Calculated properties

Compound, Theory, Remark, Shortest Sn-Sn distance [Å]
the (323) twin boundary in β-Sn, r2SCAN meta-GGA, r2SCAN puts another bulk phase lower; a lower structure may exist; may depend on the cell's size; the boundary is a wide layer, 2.91